DFT results

Compound  Symmetry  Case  Method  Remark  Result
KN2O2SF5  P21/m, No. 11  Cl_O (2-fold site), 1-in-8 replacement  rVV10  -  net spin magnetic moment per cell 1 μ_B; largest local spin magnetic moment μ_spin 0.320 μ_B
(100) Ag2SiSe3 surface  Cmc21, No. 36  12.0 Å thin film  HSE06  -  theoretical bandgap 2.14 eV
Nb2Ir2In  P4/mbm  (100) surface, 11.5 Å film  rev-vdW-DF2  doubtful: it includes the strain energy of another functional's geometry  γ_surf 2.49 J/m2
YScS3  Cmcm  -  r2SCAN  -  formation energy per atom -2.32 eV atom⁻¹
MgZn5SSe5  Cm, No. 8  Sb_Zn (site 1 of 5), 1-in-15 replacement  vdW-DF2  -  net spin magnetic moment per cell 0.984 μ_B; largest local spin magnetic moment μ_spin 0.267 μ_B
V3Zn2N  P4132, No. 213  -  r²SCAN+rVV10  -  theoretical bandgap 0.00 eV
molybdenum iron boride  P4/mbm, No. 127  Al_B, 1-in-12 replacement  r2SCAN  -  unit-cell parameter a 5.830 Å; lattice parameter c 3.172 Å; average distance from the dopant site to its nearest neighbor 2.083 Å; volume change per atom 3.192 %
LiBaBi  P63/mmc, No. 194  V_Li×, supercell of 24 atoms  AM05  doubtful  net spin magnetic moment per cell 0.279 μ_B; largest local spin magnetic moment μ_spin 0.030 μ_B
Tl2Sn2S3  C2/c  neutral Sn-on-Tl antisite, 28-atom cell, from the pure elements  r²SCAN+SOC  doubtful: it includes the strain energy of another functional's geometry  energy of formation 0.76 eV
tungsten diarsenide  C2/m, No. 12  Au_W, 1-in-12 replacement  r²SCAN-L  doubtful: it includes the strain energy of another functional's geometry  substitution energy 1.65 eV
TaNb2Rh3  P4/mmm  V substituting for Ta, 1 in 4  MACE-MPA-0 (machine-learned potential)  -  substitution energy 0.25 eV
ordered Mg0.5Zn0.5In2O4  R3m, No. 160  V_O× (next to 2 In, 1 Mg and 1 Zn), 28-atom cell, μi = μi(pure element)  LDA  doubtful: it includes the strain energy of another functional's geometry  energy of formation 4.43 eV
MgZrCo4  F-43m, No. 216  -  r²SCAN+rVV10  -  density of states within about 0.4 eV of the Fermi energy 0.906 states/eV per atom; spin polarisation in the vicinity of the Fermi level -48.41 %; largest local spin magnetic moment μ_spin 1.649 μ_B
Al2InGa3As2Sb4  C2, No. 5  -  PBEsol  -  density of states within about 0.4 eV of the Fermi energy 0.383 states/eV per atom
(101) Th2Ge surface  I4/mcm, No. 140  4.6 Å thin film  PBEsol  -  density of states within about 0.2 eV of the Fermi energy 1.171 states/eV per atom
HfMnIr2  Pmmm, No. 47  -  PBEsol+DMFT  -  highest long-lived on-site d-electron moment in the paramagnetic (PM) phase 3.722 μ_B; largest instantaneous d-electron local moment 3.861 μ_B